Simulation summary

vdW-DF2 gives silver on the magnesium site in Al3Ca2MgPt4 (space group P-4m2, tetragonal) (substitution level 1/4) a density of states within about 0.4 eV of the Fermi level of 0.428 states/eV per atom.
r2SCAN gives Cu3O5Sr2 (space group Cmmm, orthorhombic) a density of states within about 0.4 eV of the Fermi level of 0.253 states/eV per atom.
r2SCAN+SOC predicts that Ge2WZr2 (space group P4/mbm, tetragonal) has a density of states within about 0.4 eV of the Fermi level of 0.307 states/eV per atom.
r2SCAN gives GaPdSc3Sn (space group I4/mmm, tetragonal) a density of states within about 0.4 eV of the Fermi level of 0.719 states/eV per atom, a shear modulus (Hill average) of 32.28 GPa, a Young's modulus (Hill average) of 85.91 GPa, an energy of mixing from Sc3PdGa2 and Sc3PdSn2 in the P4/mmm structure of 22.70 meV/atom, a Poisson's ratio (Hill average) of 0.331 and a longitudinal speed of sound in a polycrystal of 4.618 km/s.
TM predicts that gallium on the silicon site (site 1 of 8) in CGeSi8 (space group R3m, rhombohedral) (substitution level 1/32) has a density of states within about 0.4 eV of the Fermi level of 0.102 states/eV per atom.
HSE06 gives AgPdSn4 (space group P4/mmm, tetragonal) (remark: doubtful) a density of states within about 0.4 eV of the Fermi level of 0.414 states/eV per atom.
rVV10 gives MoS4Ta (space group R3m, rhombohedral) a density of states within about 0.4 eV of the Fermi level of 0.358 states/eV per atom.
PBEsol predicts that CrMn2Ni5 (space group I4/mmm, tetragonal) (remark: doubtful) has a density of states within about 0.4 eV of the Fermi level of 1.011 states/eV per atom, a spin polarisation near the Fermi level of 4.60 %, a shear modulus (Hill average) of 106.9 GPa, a Young's modulus (Hill average) of 271.8 GPa, an elastic constant C11 of 375.4 GPa and an elastic constant C12 of 58.99 GPa.
vdW-DF3-opt1 gives As3CuGe2 (space group Cm, monoclinic) a density of states within about 0.4 eV of the Fermi level of 0.145 states/eV per atom.
rVV10 predicts that 1T-SiTe2 (space group P-3m1) has a density of states within about 0.4 eV of the Fermi level of 0.526 states/eV per atom.
PBEsol gives a neutral bismuth-site vacancy in BiInSn (space group P3m1, trigonal) (supercell of 27 atoms) a density of states within about 0.4 eV of the Fermi level of 0.544 states/eV per atom.
AM05 gives nickel on the platinum site in Cu3Au-type Cu3Pt (substitution level 1/8) a density of states within about 0.4 eV of the Fermi level of 0.543 states/eV per atom.
BEEF-vdW gives indium on the gallium site in GaLa2Ni2 (space group C2/c, monoclinic) (substitution level 1/6) a density of states within about 0.4 eV of the Fermi level of 0.789 states/eV per atom.
HSEsol gives a neutral C vacancy in MgY3C (space group Pm-3m) (40-atom cell) a density of states within about 0.4 eV of the Fermi level of 0.764 states/eV per atom.
HSE06 gives Bi2CuO4 (space group I4/mmm) a density of states within about 0.4 eV of the Fermi level of 0.095 states/eV per atom.
HSEsol gives magnesium on the silver site in AgAuCu4Sn2 (space group Amm2, orthorhombic) (substitution level 1/4) a density of states within about 0.4 eV of the Fermi level of 0.205 states/eV per atom.
r2SCAN+SOC gives antimony on the germanium site in GeSc4Te3 (space group Cmmm, orthorhombic) (substitution level 1/4) a density of states within about 0.4 eV of the Fermi level of 0.530 states/eV per atom.
PBEsol+U gives Ce substituting for Ba in cubic perovskite BaMoO3 (space group Pm-3m) (25% Ce) (remark: doubtful: the run may have ended in a false, metastable or unconverged electronic or spin state) a density of states within about 0.4 eV of the Fermi level of 0.665 states/eV per atom and a spin polarisation near the Fermi level of 33.66 %.
HISS gives a neutral titanium antisite on the tellurium site (site 2 of 7) in SeTe7TiZr3 (space group P3m1, trigonal) (supercell of 36 atoms) a density of states within about 0.4 eV of the Fermi level of 0.331 states/eV per atom.
HSE06 gives a neutral iridium-site vacancy (next to 6 Ca and 3 Sn) in CaIrSn (space group P31m, trigonal) (supercell of 27 atoms) a density of states within about 0.4 eV of the Fermi level of 0.364 states/eV per atom.
r2SCAN+rVV10 gives iron on the palladium site (site 2 of 2) in Pd3PtTe8 (space group P-3m1, trigonal) (substitution level 1/9) a density of states within about 0.4 eV of the Fermi level of 0.445 states/eV per atom.
HSE06 gives a neutral nickel-site vacancy in Al9Ni2Sr (space group P6/mmm, hexagonal) (supercell of 24 atoms) a density of states within about 0.4 eV of the Fermi level of 0.270 states/eV per atom.
HSE12 predicts that a neutral tantalum-site vacancy (next to 2 As and 4 P) in As3Nb4P3Ta2 (space group Cm, monoclinic) (supercell of 36 atoms) has a density of states within about 0.4 eV of the Fermi level of 0.239 states/eV per atom.
HSE06 predicts that L12 Pt3Ti (space group Pm-3m, cubic) has a density of states within about 0.4 eV of the Fermi level of 0.359 states/eV per atom.
r2SCAN+SOC gives lead on the gallium site in CoGaPdTi (space group I-4m2, tetragonal) (substitution level 1/8) a density of states within about 0.4 eV of the Fermi level of 0.639 states/eV per atom.
OFR2 gives lead on the titanium site in PtTi3 (space group Pm-3n, cubic) (substitution level 1/24) a density of states within about 0.4 eV of the Fermi level of 1.148 states/eV per atom.
TM predicts that GeRh14Si (space group Fmm2, orthorhombic) has a density of states within about 0.4 eV of the Fermi level of 1.281 states/eV per atom.
PBEsol gives silver on the copper site in CdCu2GeSe2Te2 (space group Fmm2, orthorhombic) (12.5% Ag-doped) a density of states within about 0.4 eV of the Fermi level of 0.150 states/eV per atom.
BEEF-vdW gives Fe3MnNi4 (space group P2/m, monoclinic) a density of states within about 0.4 eV of the Fermi level of 0.980 states/eV per atom, a spin polarisation near the Fermi level of -5.10 % and a largest spin moment on one atom of 2.572 μB.
rev-vdW-DF2 predicts that a neutral tellurium-site vacancy (site 1 of 4) in HfTe4Ti (space group P-3m1, trigonal) (supercell of 36 atoms) has a density of states within about 0.4 eV of the Fermi level of 0.524 states/eV per atom.
LDA predicts that molybdenum on the tantalum site in Ir2Si2TaZr (space group P21/m, monoclinic) (substitution level 1/4) has a density of states within about 0.4 eV of the Fermi level of 0.482 states/eV per atom.
r2SCAN gives CoFe4Mn2Ni2Pd3 (space group Pmm2, orthorhombic) (remark: doubtful: it relaxed to a cell whose proportions differ from the given one's by over 8%) a density of states within about 0.4 eV of the Fermi level of 0.591 states/eV per atom, a spin polarisation near the Fermi level of -54.24 % and a largest spin moment on one atom of 3.993 μB.